Calculated properties

| Compound | Case | Theory | Remark | Result |
|---|---|---|---|---|
| uncovered (0001) face of cobalt | surface Co atom (bonded to 9 Co, and to Zr of the adsorbate; 0.2 Å below the adsorbate-free surface's top heavy atom) beside intact adsorbed ZrCl4, surface concentration Γ = 1.19 nm⁻² | RPBE ΔSCF on r2SCAN+rVV10 geometries | its lab check passed, but had no case like this; about the mean of a spin-split line | core-level Co 2p3/2 binding-energy shift (relative to the substrate's own line) 0.10 eV |
| bare C54-TiSi2(001) | Co atom (bonded to 5 C, and to Si of the surface; one of 2 alike) of intact adsorbed dicobalt hexacarbonyl tert-butylacetylene, coverage 0.64 per nm² | PBEsol ΔSCF on r2SCAN+rVV10 geometries | not checked against measurements; the thin slab distorts; the surface is metastable, as it has a lower form; partly dissociated, with a bond stretched by over 18%; less sure for a transition metal in a compound | core-level Co 2p3/2 binding-energy shift (relative to Co bonded to 5 C and Co in gaseous CCTBA, after adding the adsorbate-free surface's work function) -3.74 eV |
| pristine p(2×2)-reconstructed Ge(100) with buckled dimers | Co atom (bonded to 5 C and Co) of intact adsorbed dicobalt hexacarbonyl tert-butylacetylene, surface concentration Γ = 0.78 nm⁻² | PBEsol ΔSCF on r2SCAN+rVV10 geometries | not checked against measurements; partly dissociated, with a bond stretched by over 18%; less sure for a transition metal in a compound | core-level Co 2p3/2 binding-energy shift (relative to Co bonded to 5 C and Co in gaseous CCTBA) -1.48 eV |
| uncovered (111) face of rhodium | Co atom (bonded to N and 3 C) of intact adsorbed Co(CO)3(NO), surface concentration Γ = 1.01 nm⁻² | RPBE ΔSCF on r2SCAN+rVV10 geometries | not checked against measurements; at best metastable, as a reacted form is lower; less sure for a transition metal in a compound | core-level Co 2p3/2 binding-energy shift (relative to Co bonded to N and 3 C in gaseous Co(CO)3(NO), after adding the adsorbate-free surface's work function) -3.49 eV |
| uncovered (111) face of copper | Co atom (in C11H10Co2O5; bonded to 4 C, and to 3 Cu of the surface) of the adsorbed product of the step CCTBA → CO* + C11H10Co2O5* (CCTBA dissociates at its Co-C bond), surface concentration Γ = 1.14 nm⁻² | RPBE ΔSCF on r2SCAN+rVV10 geometries | not checked against measurements; the product may have lower forms; less sure for a transition metal in a compound | core-level Co 2p3/2 binding-energy shift (relative to Co bonded to 5 C and Co in gaseous CCTBA, after adding the adsorbate-free surface's work function) -2.81 eV |
| clean CoSi2(111) surface with Si–Co–Si trilayer termination | surface Co atom (bonded to 7 Si, and to Sn of the adsorbate; 0.5 Å below the adsorbate-free surface's top heavy atom) beside reacted SnCl4 (split into Cl2Sn (on Co and Si) and 2 × Cl (on Co and Si)), surface concentration Γ = 0.91 nm⁻² | RPBE ΔSCF on r2SCAN+rVV10 geometries | its lab check passed, but had no case like this; other products may be lower | core-level Co 2p3/2 binding-energy shift (relative to the substrate's own line) 0.21 eV |